First-principles data

tetragonal Zn15Ge16BiP32 (I-4)
functional: r²SCAN
formation energy: -0.23 eV/atom